Computed values

At the r2SCAN level, dissolved Ru in Ta4N3 (space group I4/mmm) (an ordered alloy, rich limits set by the pure elements or spontaneous vacancies, ignoring other compounds) (remark: not checked against measurements; this route is in doubt) shows an activation energy for interstitial diffusion at equilibrium under Ta-rich conditions, referenced to the most stable site of 7.04 eV and an activation energy for interstitial diffusion at equilibrium under N-rich conditions, referenced to the most stable site of 7.33 eV.